Simulation summary

With ωB97M-V//ωB97X-D3(BJ), we obtain for the gas-phase dissociation CoH(iPr-amd)⁻ → CoH + iPr-amd⁻ (iPr-amd: N,N'-diisopropylacetamidinato) (remark: not checked against measurements) a 0 K dissociation energy of 2.29 eV.
Calculations on clean IrO₂(110) with adsorbed SiH₂Cl₂ (coverage 0.83 per nm², intact) with r2SCAN+rVV10 (remark: the thin slab distorts; at best metastable, as a reacted form is lower in r2SCAN+rVV10) yield a Bader net charge on the adsorbed molecule or its fragments of 0.29 e and a ΔWF on adsorption of -1.13 eV.
Calculations on the band of the O-H stretch of OH bonded to Si (2 modes per cell) at the reacting site before the step O-H* + Si(nPr)(OMe)3 → O-Si(OMe)3* + C3H8 on SiO₂ (amorphous, surface OH: 4.1 nm⁻²) (1.5 nm² cell) with r2SCAN+rVV10 (remark: not checked against measurements; one small patch, and a learned potential made the glass) yield an integrated IR absorption intensity per cell, polarised along the surface normal of 65 km/mol.
Calculations on an Au interstitial (Auᵢ) in Al₇InN₈ (#8) (an ordered alloy) with DFT-r2SCAN (remark: a lower state may be missing) yield a number of unpaired electrons in the +1 charge state of 0.0 and a number of unpaired electrons in the 0 charge state of 1.
With harmonic transition-state theory on r2SCAN+rVV10//rev-vdW-DF2, we obtain for the elementary step N₂O(ad) → NO(ad) + N(ad) on acac-modified Ir(111) (ligand density 3.1 nm⁻²) (1.61 nm² cell, acac: acetylacetonate) (remark: the same calculation in rev-vdW-DF2 missed its lab check on clean surfaces' barriers; the layer rearranges into a lower form than its reference; the layer has a lower arrangement that the search missed; the barrier may be far too high, as the path may not begin at the reactant's lowest pose; the search may have missed a lower arrangement of the layer) a log₁₀(k_−1/s⁻¹), reverse step, per site with θ = 1 for each reacting adsorbate, T = 300 °C of -1.9.
Calculations on (CH₃)₂NNH₂(a) → CH₃N(CH₂)NH₂(a) + H(a) on Ru(0001) precovered with 0.6 p-cymene/nm² (1.59 nm² cell, cymene: p-cymene) with harmonic transition-state theory on RPBE//rev-vdW-DF2 (remark: may be too fast, as any rise to the separated fragments isn't counted) yield a log10 of the forward rate constant in s⁻¹ at 200 °C of 6.6, a log10 of the forward rate constant in s⁻¹ at 300 °C of 7.7 and a log10 of the forward rate constant in s⁻¹ at 400 °C of 8.4.
With r2SCAN on r2SCAN+rVV10 geometries, we obtain for a surface Ge atom (bonded to 3 Ge, and to N of the adsorbate; 0.1 Å above the adsorbate-free surface's top heavy atom) beside the adsorbed product of the step Ge-H* + SiH3(NiPr2) → Ge-NiPr2* + SiH4 on hydrogen-passivated Ge(100)-2×1 surface with a single H on every dimer atom (coverage 0.78 per nm²) (remark: the product may have lower forms) a ground-state q_Bader(Ge) of 0.61 e and a Bader atomic charge q(Ge) in the core-hole final state, hole charge counted of 0.37 e.
Calculations on a surface O atom (bonded to 2 Ti, and to Si of the adsorbate; 0.7 Å below the adsorbate-free surface's top heavy atom) beside intact adsorbed SiCl4 on hydroxylated anatase TiO₂(001) slab with 4.7 terminally bound OH per nm² of surface (coverage 0.78 per nm²) with HSE06 ΔSCF on r2SCAN+rVV10 geometries (remark: its lab check passed, but had no case like this; the real surface's full reconstruction is left out) yield an O 1s BE (vs. E_vac of the adsorbate-free surface, one-point calibration to experiment) of 536.95 eV and a XPS chemical shift of O 1s from the substrate component of 1.20 eV.
Calculations on Cr_W in free-standing monolayer Janus 2H-WSSe with rev-vdW-DF2 (remark: its spin or shape changed in this method; not checked against measurements) yield an E_f(q=0), references bcc Cr and bcc W of 0.46 eV.
Calculations on Be on Nb's site in amorphous NbN (mean over sites) with DFT-r2SCAN (remark: not checked against measurements; a learned potential made the glass) yield a substitutional defect formation energy (bulk Be and bulk Nb reservoirs) of 1.26 eV.
Calculations on Ru(tmm)(CO)3 adsorbed on Al-terminated RuAl(100) precovered with 22.3 Ru per nm² (1.61 nm² cell, tmm: trimethylenemethane) with RPBE//rev-vdW-DF2 (remark: the same calculation in rev-vdW-DF2 missed its lab check on clean surfaces; an adsorbed state may be short-lived; it may split as it lands; the search may have missed a lower arrangement of the layer) yield an adsorption energy ΔE_ads (exothermic negative) of -3.01 eV.
Calculations on N at a vacancy of Au near Au on Al's site in AlAu (#11) (replacing one 2e Al atom whose nearest neighbor is Au at 2.61 Å, cell with β = 92°) with DFT-r2SCAN (remark: may depend on the cell's size) yield an off-site displacement of N relative to the nearest Au site of the defect-free lattice of 1.10 Å.
Calculations on a surface O atom (bonded to H and Zr, and to Si of the adsorbate; 0.9 Å above the adsorbate-free surface's top heavy atom) beside intact adsorbed Si(nPr)Cl3 on hydroxylated monoclinic ZrO₂(-111) surface (4.5 bridging OH/nm²) (coverage 0.75 per nm²) with HSE06 ΔSCF on r2SCAN+rVV10 geometries (remark: its lab check passed, but had no case like this; partly dissociated, with a bond stretched by over 18%; at best metastable, as a reacted form is lower; a bond of the surface opens) yield an O 1s BE (vs. E_vac of the adsorbate-free surface, one-point calibration to experiment) of 537.20 eV and a XPS chemical shift of O 1s from the substrate component of 2.56 eV.
Calculations on Zr–O bond cleavage in Zr(OH)₃-OZr(OH)₃ (a cluster model of ZrO₂) by HF₂⁻ in aqueous solution (3 further explicit waters, etchant at 1 mol/L, a path on which the metal first binds the new group) with ωB97M-V/C-PCM//B3LYP-D4 (remark: this method missed its lab check; includes the metal's uptake of water; the metal may hold too few waters; forms with a further bridge, which can be much lower, were left out) yield a relative Gibbs energy of the post-reaction complex (25 °C, separated reactants as zero) of -193.8 kJ mol⁻¹.
With DFT-PBEsol, we obtain for HfC (#225) (in tension along [111], other stresses relaxed) a tensile stress (true) at 1% extension of 4.22 GPa, a tensile stress (true) at 2.5% extension of 10.6 GPa, a tensile stress (true) at 5% extension of 21.0 GPa, a tensile stress (true) at 7.5% extension of 31.0 GPa, a tensile stress (true) at 10% extension of 40.3 GPa and a tensile stress (true) at 12.5% extension of 48.9 GPa.
With ωB97X-D3(BJ), we obtain for the silylation channel of the gas-phase ScBr₃ + SiHCl₃ reaction leading to Sc(SiCl₃)Br₂ + HBr (remark: an atom bridges the metal and another atom in the product) a Δ_rS(298 K, 1 bar) of -5.5 J/(mol K) and a zero-point vibrational energy contribution to the heat of reaction of -8.3 kJ mol⁻¹.
Calculations on an In atom (bonded to 6 O at 2.10 to 2.47 Å) in a-In–Ga–Zn–O with cation ratio In:Ga:Zn = 2:3:1 (defect-free, quenched sample 3) with HSE06 on r2SCAN geometries (remark: such values missed their lab check, which had only other elements; a learned potential made the glass; the sign means little, as η is near 1) yield a ¹¹⁵In NQCC (C_Q) of -302 MHz.
With DD-PBE0 on HSE06 geometries, we obtain for Mg on Ga's site next to N on O's site in β-Ga2O3 (C2/m) (charge +3, spin 1/2, on the O site with 3 Ga at a mean 1.91 Å and the Ga site with 6 O at a mean 2.00 Å, about C1 symmetry, nucleus: Ga with 4 O at 1.79 to 2.03 Å, 2.76 Å from the atom with the most spin) a ⁶⁹Ga quadrupolar coupling constant C_Q of 62.6 MHz and an integrated spin magnetization in the atom's Voronoi volume of 0.008 electrons.
With DFT-r2SCAN, we obtain for a Zn atom (bonded to 4 O at 1.90 to 2.07 Å) in a-In–Ga–Zn–O with cation ratio In:Ga:Zn = 1:3:6 (defect-free, quenched sample 6) (remark: such values missed their lab check; a learned potential made the glass) a ⁶⁷Zn NQCC (C_Q) of -22.3 MHz and an electric field gradient asymmetry parameter of 0.67.
With HSE06 ΔSCF, we obtain for an O atom (bonded to 1 H at 0.96 Å and 2 In at 2.10 to 2.19 Å; bonded to the added H; 4.0 Å into the amorphous InGaZnO4 from the interface) at an O vacancy with added 2 H (charge +4; 6.0 Å into the amorphous InGaZnO4 from the interface) in a stack of amorphous SiO₂ on an amorphous InGaZnO₄ substrate (remark: atoms' shifts narrowly missed their lab check; one small model of the interface; includes a wider rearrangement of the stack; an unsure alignment; the passivant doesn't stay bonded at the defect) an O 1s core-level shift relative to the same atom in the defect-free structure of 2.15 eV.
With ωB97X-D3(BJ), we obtain for the reactant complex of the gas-phase oxidative addition Rh(hfac)(CO) + HCl → RhH(hfac)Cl(CO) (singlet; hfac: hexafluoroacetylacetonate) a Cl–H distance (bond broken in the reaction) of 1.29 Å, a bond order (Mayer) of the Cl–H bond broken on going from reactants to products of 0.93, a Rh-Cl internuclear distance for the bond formed in going from reactants to products of 2.38 Å, a Mayer bond order for the rhodium–chlorine bond established in the course of the reaction of 0.48, a Rh-H internuclear distance for the bond formed in going from reactants to products of 2.77 Å and a Mayer bond order for the rhodium–hydrogen bond established in the course of the reaction of 0.00.
With DFT-HSE06, we obtain for a Bi atom occupying a S lattice site (Bi_S) in 1T-HfS₂ (remark: a further charge may be stable; a charge may not be stable; not checked against measurements) a highest stable charge state of 5 e.
With r2SCAN ΔSCF on HSE06 geometries, we obtain for an Al atom (bonded to 5 O at 1.82 to 2.05 Å; 2.2 Å from the defect's centre; 2.1 Å into the amorphous Al2O3 from the interface at the Ga face (0001) of GaN) at an O vacancy (charge 0; 1.1 Å into the amorphous Al2O3 from the interface at the Ga face (0001) of GaN) in a stack of Al₂O₃ on (0001) GaN (remark: atoms' shifts narrowly missed their lab check; one small model of the interface; the glass has partly ordered; the frozen core made Al's shifts 12% off in test molecules) an Al 2p core-level shift relative to the same atom in the defect-free structure of -0.08 eV.
With rev-vdW-DF2, we obtain for an adlayer of CH3 on Al-terminated NiAl(100) (1.0 nm² cell) a Φ at 1.0 adsorbates per nm² of 4.28 eV, a mean Bader charge per adsorbate at 1.0 per nm² of -0.75 e, a Φ at 6.0 adsorbates per nm² of 4.52 eV, a mean Bader charge per adsorbate at 6.0 per nm² of -0.72 e, a Φ at 7.0 adsorbates per nm² of 4.52 eV and a mean Bader charge per adsorbate at 7.0 per nm² of -0.72 e.
With r2SCAN+rVV10//rev-vdW-DF2, we obtain for Ni(iPr-dad)2 adsorbed on Ni(111) (iPr-dad: 1,4-diisopropyl-1,4-diazabutadiene) (remark: the same calculation in rev-vdW-DF2 missed its lab check) an adsorption energy ΔE_ads (exothermic negative) of -3.67 eV.
Calculations on the gas-phase dissociative electron attachment e⁻ + SiCl3(OtBu) → SiCl2(OtBu)⁻ + Cl with CCSD(T)//ωB97X-D3(BJ) (remark: not checked against measurements) yield a reaction threshold energy from thermochemistry at 0 K of 2.37 eV.
With PBE0-D3(BJ)//ωB97X-D3(BJ), we obtain for the gas-phase dissociative ionization e⁻ + AsH(NEt2)2 → AsH(NEt2)⁺ + NEt2 + 2 e⁻ (remark: not checked against measurements) a reaction threshold energy from thermochemistry at 0 K of 8.71 eV.
Calculations on Rh migration by the vacancy mechanism in RuSi (Pm-3m) (on Ru's site, paired with a vacancy of Ru) with DFT-r2SCAN (remark: not checked against measurements) yield a solute–vacancy binding energy (positive = attractive) of 0.22 eV.
With DFT-HSE06, we obtain for Si on Hf's site near the interface of HfO2/SiO2 on Si(001) (4.5 Å into the amorphous HfO2 from interface 3, the second interface of SiO2 with HfO2, at a site bonded to 7 O, Fermi level at the VBM of Si, against Si and hcp Hf) (remark: one site in one model; includes a wider rearrangement of the stack; not converged with the cell's size; a hybrid's energy for a metal is a doubtful reference; not checked against measurements) a defect formation energy in charge state 0 of 3.07 eV.
With optB88-vdW//rev-vdW-DF2, we obtain for CH₃* on PF₃-precovered Mo(110), 3.6 PF₃ nm⁻² (1.12 nm² cell) (remark: the same calculation in rev-vdW-DF2 missed its lab check on clean surfaces) an adsorption energy ΔE_ads (exothermic negative) of -2.69 eV and an E_ads − E_ads(clean surface), positive if weaker of -0.11 eV.
Calculations on a-In-Ga-Zn-O (In:Ga:Zn = 2:1:2) containing an O_i defect (charge -1, with O bonded to Ga at 2.06 Å, In at 2.26 Å, In at 2.27 Å) with DFT-r2SCAN (remark: a learned potential made the glass; a lower form of another sort isn't counted) yield a Bader charge q_Bader of that O of -0.96 e.
With DFT-HSE06, we obtain for an O vacancy with 2 N in place of 2 O beside it near the interface of amorphous SiO2 on β-Ga2O3(-201) (1.0 Å into the β-Ga2O3 from interface 1) (remark: one site in one model; involves a charge at which two N have bonded as N2 or its anion; the defect moves or rebonds away from this site) a net magnetic moment (spin only) in charge state +3 of 1 Bohr magnetons and a peak single-atom spin from Hirshfeld population analysis, on N, in the +3 charge state of 0.38 Bohr magnetons.